DFT results

Interstitial F at the core of the 30° Shockley partial dislocation with C core atoms in cubic SiC (#216) (Burgers vector 1/6⟨112⟩, line along ⟨110⟩, glide plane (111), core structure: glide set, with its core atoms paired along the line, one defect per 12.3 Å of line) was studied in r2SCAN, where its d_NN(F), bulk, q = +1 equals 1.52 angstrom and its net charge on the fluorine atom from Löwdin population analysis, for the bulk defect with total charge +1 equals -0.26 e.